r2SCAN+D3(BJ)-ATM run on GaPd14V in P4/mmm, Vac_Pd[0] (site 1 of 5), periodic cell with 32 atoms finished: mean density of states in a window of roughly ±0.4 eV centred on EF = 1.053 states/eV per atom
GGA-PBEsol run on In4Pd2Rh in I4/mmm, Rh_Pd[0], periodic cell with 28 atoms finished: mean density of states in a window of roughly ±0.4 eV centred on EF = 0.481 states/eV per atom
HSE run on In8Ag3Au in Pm-3m finished: mean density of states in a window of roughly ±0.4 eV centred on EF = 0.314 states/eV per atom
HSE run on MoNi3 in P63/mmc finished: mean density of states in a window of roughly ±0.4 eV centred on EF = 0.663 states/eV per atom
r²SCAN run on Ga5Co in I4/mcm, B_i[0], periodic cell with 24 atoms finished: mean density of states in a window of roughly ±0.4 eV centred on EF = 0.215 states/eV per atom
GGA-PBEsol run on ScPt7 in Fm-3m, neutral Sc-on-Pt antisite (next to 12 Pt), 32-atom cell finished: mean density of states in a window of roughly ±0.4 eV centred on EF = 0.925 states/eV per atom
GGA-PBEsol run on Ta4ZrC5 in I4/mmm, Ti_Ta (site 2 of 2), on 1 of 20 sublattice sites finished: mean density of states in a window of roughly ±0.4 eV centred on EF = 0.299 states/eV per atom
GGA-PBEsol run on Al3Ag4 in R3m, Ag_i[0], periodic cell with 28 atoms (remark: doubtful) finished: mean density of states in a window of roughly ±0.4 eV centred on EF = 0.258 states/eV per atom
LDA run on GaIrO4 in I4_1md, C_O (next to 2 Ga and 1 Ir), C doping level: 12.5% finished: mean density of states in a window of roughly ±0.4 eV centred on EF = 0.371 states/eV per atom
BEEF-vdW run on ordered Hf0.5Zr0.5WAg in Imma finished: mean density of states in a window of roughly ±0.4 eV centred on EF = 0.526 states/eV per atom
GGA-PBEsol run on SrAuAs in P-6m2 finished: mean density of states in a window of roughly ±0.4 eV centred on EF = 0.235 states/eV per atom
r²SCAN run on MoW2TaN4 in P-6m2, C_N (next to 3 Mo and 3 W), on 1 of 16 sublattice sites finished: mean density of states in a window of roughly ±0.4 eV centred on EF = 0.286 states/eV per atom
GGA-PBEsol run on AlCu2Ta in P4/mmm, V_Al[0], periodic cell with 32 atoms finished: mean density of states in a window of roughly ±0.4 eV centred on EF = 0.557 states/eV per atom
GGA-PBEsol run on CoRhMgSi in F-43m, Mg_Co[0], periodic cell with 32 atoms finished: mean density of states in a window of roughly ±0.4 eV centred on EF = 0.446 states/eV per atom
mTASK run on Zr3TaNb2N6 in P3m1, Sb substituting for Nb (site 2 of 2), 1 in 8 finished: mean density of states in a window of roughly ±0.4 eV centred on EF = 0.304 states/eV per atom
MS2 run on Sn3Si3C4Ge2 in Cm finished: mean density of states in a window of roughly ±0.4 eV centred on EF = 0.115 states/eV per atom